Calculated properties

[ωB97X-D3(BJ)] gas-phase ligand-exchange reaction BBr2CH3 + Al(CH3)3 → BBr(CH3)2 + Al(CH3)2Br: R_B–Br (reacting bond in reactant 1) = 1.91 Å, B–Br Mayer bond order in the first reactant (reacting bond) = 1.33, Hirshfeld charge of B in the first reactant = 0.14 e, length of the reacting Al–C bond in the second reactant = 1.96 Å, MBO(Al–C) for the reacting bond in the second reactant = 1.05, charge on the aluminum centre in the second reactant by Hirshfeld partitioning = 0.59 e
[ωB97X-D3(BJ)] BBr3 + BCl3 → BBr2Cl + BBrCl2 TS (ligand exchange, gas phase), singlet PES, step 2/2: interatomic distance R(B-Br) for the bond cleaved during the reaction = 2.31 Å, Mayer bond order of the B–Br bond broken in the reaction = 0.59, interatomic distance R(B-Cl) for the bond cleaved during the reaction = 2.26 Å, Mayer bond order of the B–Cl bond broken in the reaction = 0.49, B–Cl distance (bond formed in the reaction) = 1.86 Å, B-Cl Mayer bond order (bond formed by the reaction) = 0.99
[ωB97X-D3(BJ)] gas-phase ligand-exchange reaction BBr3 + SiH2Cl2 → BHBr2 + SiHBrCl2: R_B–Br (reacting bond in reactant 1) = 1.89 Å, B–Br Mayer bond order in the first reactant (reacting bond) = 1.38, Hirshfeld charge of B in the first reactant = 0.09 e, length of the reacting Si–H bond in the second reactant = 1.47 Å, MBO(Si–H) for the reacting bond in the second reactant = 0.94, charge on the silicon centre in the second reactant by Hirshfeld partitioning = 0.35 e